We ran r2SCAN on Sr on the K site (4-fold site) in TaK3O8 (#121) (on 1 of 6 sublattice sites) and found that its total spin moment ms of the cell is 1 μ_B and its maximum site-projected spin moment is 0.117 μ_B.

When a neutral H interstitial in ordered Mg0.5Zn0.5Al2O4 (#216) (calculated in a cell of 28 atoms) is calculated with PBE, the total spin moment ms of the cell is 1 μ_B and the maximum site-projected spin moment is 0.304 μ_B.